DFT results

With DFT-PBEsol, we obtain for Ni₄GeSi₃ (R3) (+0.5% (0001) biaxial strain) an out-of-plane strain normal to (0001) of -0.541 %.